We ran DFT (r2SCAN) on Ca4(CN2)N2 (space group Pnma) and found that its highest phonon frequency is 2088 cm-1, its highest longitudinal phonon frequency at gamma is 2088 cm-1, its mean phonon frequency is 389 cm-1, its Debye temperature of the mean phonon frequency is 746 K, its widest phonon gap is 719 cm-1 and its zero point energy is 72.3 meV/atom.
When CdSeO4·H2O (space group P21/c) is calculated with DFT (r2SCAN), the highest phonon frequency is 3358 cm-1, the highest longitudinal phonon frequency at gamma is 3358 cm-1, the mean phonon frequency is 670 cm-1, the Debye temperature of the mean phonon frequency is 1285 K, the widest phonon gap is 1591 cm-1 and the zero point energy is 124.6 meV/atom.
When LiRuIn2 (space group Fm-3m) is calculated with DFT (r2SCAN), the highest phonon frequency is 355 cm-1, the mean phonon frequency is 174 cm-1, the Debye temperature of the mean phonon frequency is 334 K, the widest phonon gap is 169 cm-1, the zero point energy is 32.4 meV/atom and the isochoric specific heat at 298 K is 0.274 J/(g K).
When CH3NH3AsO2·H2O (space group P21) is calculated with r2SCAN+rVV10, the highest phonon frequency is 3385 cm-1, the highest longitudinal phonon frequency at gamma is 3385 cm-1, the mean phonon frequency is 1174 cm-1, the Debye temperature of the mean phonon frequency is 2253 K, the widest phonon gap is 1083 cm-1 and the zero point energy is 218.4 meV/atom.